Simulation summary

RbK2HgF6 (P21/c, monoclinic) / r2SCAN / Hg–F nearest-neighbor distance 2.10 angstrom / K–F nearest-neighbor distance 2.57 angstrom / Rb–F nearest-neighbor distance 2.71 angstrom
monoclinic C<sub>18</sub>H<sub>14</sub>BrNO (P2<sub>1</sub>) / r²SCAN+rVV10 / atomic volume 9.8 A^3/atom
Na3IrH6 (Pnma) / r²SCAN shifted to the HSE06 gap / optical absorption edge at 1 μm⁻¹ (direct transitions only) 4.96 eV / calculated absorption threshold measured from the band-gap energy 0.30 eV / optical absorption edge at 10 μm⁻¹ (direct transitions only) 5.73 eV / direct absorption coefficient at 589 nm 0.00 per μm / ideal solar conversion efficiency of a 0.5 micron thick PV cell without phonon-assisted absorption 0.0 %
trigonal Rb<sub>3</sub>Np<sub>2</sub>PuTe<sub>6</sub> (rubidium neptunium plutonium telluride) (P-31m), 237Np Mössbauer spectrum / r²SCAN+rVV10 / δ<sub>IS</sub> (Np, rel. to NpAl<sub>2</sub>) 24 mm/s